Calculated properties

At the HSE06 on r2SCAN+rVV10 geometries level, a 4-layer stack of H-MoTe2 in AbA CaC AcA CbC stacking (bottom-up stacking notation, uppercase anions) (remark: not checked against measurements) shows a mean electrostatic potential at layer 2's atoms minus layer 1's (from the bottom) of 58.3 mV, a mean electrostatic potential at layer 3's atoms minus layer 2's (from the bottom) of 0.0 mV and a mean electrostatic potential at layer 4's atoms minus layer 3's (from the bottom) of -58.3 mV.
According to r2SCAN+rVV10, a 4-layer stack of InSe in AbbA BccB CbbC BccB stacking (bottom-up stacking notation, uppercase anions) (remark: not checked against measurements) has a mean electrostatic potential at layer 2's atoms minus layer 1's (from the bottom) of 11.6 mV, an electron transfer upward from layer 1 to layer 2 of 0.23 ×10¹² cm⁻², a mean electrostatic potential at layer 3's atoms minus layer 2's (from the bottom) of -0.2 mV, an electron transfer upward from layer 2 to layer 3 of -0.01 ×10¹² cm⁻², a mean electrostatic potential at layer 4's atoms minus layer 3's (from the bottom) of -13.5 mV and an electron transfer upward from layer 3 to layer 4 of 0.10 ×10¹² cm⁻².
At the rev-vdW-DF2 with spin-orbit coupling level, a 5-layer stack of MoS2 in AbA BcB AbA BaB CbC stacking (sites lettered from the bottom, anions in capitals) (remark: not checked against measurements) shows a mean electrostatic potential at layer 2's atoms minus layer 1's (from the bottom) of -51.1 mV, a mean electrostatic potential at layer 3's atoms minus layer 2's (from the bottom) of 59.9 mV, a mean electrostatic potential at layer 4's atoms minus layer 3's (from the bottom) of 1.2 mV and a mean electrostatic potential at layer 5's atoms minus layer 4's (from the bottom) of 52.9 mV.
According to rev-vdW-DF2, a 5-layer stack of BN in Ab Bc Cb Bc Ab stacking (bottom-up stacking notation, uppercase anions) (remark: not checked against measurements) has a mean electrostatic potential at layer 2's atoms minus layer 1's (from the bottom) of 161.0 mV, a mean electrostatic potential at layer 3's atoms minus layer 2's (from the bottom) of 5.8 mV, a mean electrostatic potential at layer 4's atoms minus layer 3's (from the bottom) of -5.8 mV and a mean electrostatic potential at layer 5's atoms minus layer 4's (from the bottom) of -161.0 mV.
According to optB86b-vdW, 5-layer WSe2 with AbA BaB AcA CbC BcB stacking (bottom-up stacking notation, uppercase anions) (remark: not checked against measurements) has a mean electrostatic potential at layer 2's atoms minus layer 1's (from the bottom) of 8.2 mV, a mean electrostatic potential at layer 3's atoms minus layer 2's (from the bottom) of -49.9 mV, a mean electrostatic potential at layer 4's atoms minus layer 3's (from the bottom) of -50.1 mV and a mean electrostatic potential at layer 5's atoms minus layer 4's (from the bottom) of -9.8 mV.
According to r2SCAN+rVV10, 4L-WS2 in the AbA-BcB-CbC-AcA configuration (bottom-up stacking notation, uppercase anions) (remark: not checked against measurements) has a mean electrostatic potential at layer 2's atoms minus layer 1's (from the bottom) of -46.8 mV, an electron transfer upward from layer 1 to layer 2 of 1.61 ×10¹² cm⁻², a mean electrostatic potential at layer 3's atoms minus layer 2's (from the bottom) of 0.0 mV, an electron transfer upward from layer 2 to layer 3 of 0.00 ×10¹² cm⁻², a mean electrostatic potential at layer 4's atoms minus layer 3's (from the bottom) of 46.8 mV and an electron transfer upward from layer 3 to layer 4 of -1.61 ×10¹² cm⁻².
At the r2SCAN+rVV10 level, a 5-layer stack of GaSe in AbbA BccB CaaC AbbA BccB stacking (bottom-up stacking notation, uppercase anions) (remark: not checked against measurements) shows a mean electrostatic potential at layer 2's atoms minus layer 1's (from the bottom) of -10.2 mV, an electron transfer upward from layer 1 to layer 2 of 0.62 ×10¹² cm⁻², a mean electrostatic potential at layer 3's atoms minus layer 2's (from the bottom) of -17.2 mV, an electron transfer upward from layer 2 to layer 3 of 0.71 ×10¹² cm⁻², a mean electrostatic potential at layer 4's atoms minus layer 3's (from the bottom) of -18.4 mV and an electron transfer upward from layer 3 to layer 4 of 0.68 ×10¹² cm⁻².
According to optB86b-vdW, an AbA BcB CaC AbA homostructure of 4 MoSe2 monolayers (bottom-up stacking notation, uppercase anions) (remark: not checked against measurements) has a mean electrostatic potential at layer 2's atoms minus layer 1's (from the bottom) of -42.1 mV, a mean electrostatic potential at layer 3's atoms minus layer 2's (from the bottom) of -52.5 mV and a mean electrostatic potential at layer 4's atoms minus layer 3's (from the bottom) of -60.2 mV.